| compound | case | theory | remark | shortest C-Cu distance [Å] | Bader charge of the C solute [e] | expansion normal to the boundary, relative to the clean one [Å] |
|---|---|---|---|---|---|---|
| Σ = 13 (431)[-111] symmetrical tilt grain boundary decorated with carbon in face-centred cubic Cu | interstitial, 3.07 solute atoms per nm² | r²SCAN | the solute changed the boundary's structure | 2.00 | -1.01 | 0.09 |